K2Be2MnTe4 (I222) was studied in r²SCAN, where its calculated least direct gap equals 1.88 eV.
Within HSE, OsTe2 (Pnnm) is found to have a calculated least direct gap of 1.58 eV.
Within HSE, ErCuS2 (Pnma) (remark: 4f levels left out) is found to have a calculated least direct gap of 2.71 eV.
monoclinic Ba2MgSi2O7 was studied in HSE, where its calculated least direct gap equals 6.40 eV, its density equals 4.32 g/cm³ and its energy above competing phases equals 5 meV/atom. When Ba2MgSi2O7 (phase not stated) is measured, the density is 4.26 g/cm³ (Eu-doped).
Within r2SCAN+rVV10, KLi2Be3P3 (P63/mmc) is found to have a calculated least direct gap of 1.99 eV.
Within HSE, Zn2BeCrN4 (I-4) is found to have a calculated least direct gap of 2.53 eV.
BaSi3P2S4 (P21) was studied in HSE, where its calculated least direct gap equals 2.82 eV.
2H-AuAlO2 (P63/mmc) was studied in HSE, where its calculated least direct gap equals 2.64 eV.
Sr2Ga2B2O5(BO3)2 (C2) was studied in HSE, where its calculated least direct gap equals 5.91 eV.
MgFeOCl3 (P21/m) was studied in r2SCAN+U+rVV10, where its calculated least direct gap equals 2.55 eV.
TiVO4 (Cm) was studied in r2SCAN+U, where its calculated least direct gap equals 1.24 eV.
Within HSE, ordered GeTe0.5Se0.5 (R3m) is found to have a calculated least direct gap of 0.97 eV.
MgAl2Si2C4 (P-3m1) was studied in HSE, where its calculated least direct gap equals 3.79 eV.
Within HSEsol, CsBaBr3 (R3c) is found to have a calculated least direct gap of 5.68 eV, a density of 3.72 g/cm³ and an energy above competing phases of 49 meV/atom. In the lab, CsBaBr3 (phase not stated) shows a density of 3.8 g/cm³ (single crystal, Eu-doped).
NaICl2 (R-3m) was studied in GGA-PBE, where its calculated least direct gap equals 1.48 eV.
Within HSE, YCuCdTe3 (R3m) is found to have a calculated least direct gap of 1.94 eV.
Cs2NaAcCl6 (Fm-3m) was studied in r2SCAN0, where its calculated least direct gap equals 7.51 eV, its density equals 3.48 g/cm³ and its energy above competing phases equals 43 meV/atom.
Within HSEsol, AgCuSc2S4 (P3m1) is found to have a calculated least direct gap of 2.74 eV, a density of 4.25 g/cm³ and an energy above competing phases of 3 meV/atom.
RbCuF3 (I4/mcm) was studied in HSE, where its calculated least direct gap equals 4.66 eV.
Ba3CdS4 (I-43m) was studied in HSEsol, where its calculated least direct gap equals 3.10 eV, its density equals 5.18 g/cm³ and its energy above competing phases equals 129 meV/atom.
Gd4BiO4Cl (Cmmm) was studied in HSE, where its calculated least direct gap equals 2.39 eV.
BaSb2O4 (Pbcn) was studied in r2SCAN+rVV10, where its calculated least direct gap equals 2.24 eV.
YP3O9 (C2221) was studied in r2SCAN0, where its calculated least direct gap equals 8.87 eV, its density equals 3.33 g/cm³ and its energy above competing phases equals 11 meV/atom.
Within HSE, KCuI3 (C2/m) is found to have a calculated least direct gap of 0.73 eV.